Calculated properties

Compound  Symmetry  System  Theory  Result  experiment
Zr9In4C6  R-3m, No. 166  -  r2SCAN meta-GGA  average volume per atom 16.9 Å³/atom  -
calcium ferrite-type CaAl2O4  Pnma, No. 62  -  HSEsol  E_f -3.24 eV atom⁻¹  CaAl2O4 (monoclinic, P21/c): formation enthalpy = -2323 kJ/mol, or -3.439 eV/atom
HfTaOs2  Fm-3m  -  r2SCAN+rVV10  E_f -0.50 eV atom⁻¹  -
MgZnSnGeN4  Pc  -  HSE06 hybrid DFT  computed E_g (direct) 2.65 eV; computed band gap including spin-orbit coupling 2.65 eV  -
(110)-oriented Mn3Os4Si surface  Im-3m, No. 229  -  r2SCAN meta-GGA  γ_surf 2.70 J m-2  -
SrCaTb2Co2Ru2Si4  P222_1, No. 17  -  r2SCAN meta-GGA  average volume per atom 20.1 Å³/atom  -
MgTi3V2Si2O16  C2/m  -  r2SCAN meta-GGA  average volume per atom 11.4 Å³/atom  -
Pt5Hg2Al  P4/mmm  -  r2SCAN meta-GGA  magnetization M 0.00 μB/atom  -
CoNi2Si3  Cmmm  (111) surface  r2SCAN meta-GGA  E_vac − E_F 4.94 eV  -
MgGa2O4 (magnesium gallate)  P2/c, No. 13  -  HSE06 hybrid DFT  average volume per atom 10.1 Å³/atom  -
K4Mg2OSe3  Cm, No. 8  -  r2SCAN meta-GGA  average volume per atom 27.3 Å³/atom  -
(01-13)-oriented TmAl2Ge2 surface  P-3m1, No. 164  -  r2SCAN meta-GGA  γ_surf 0.75 J m-2  -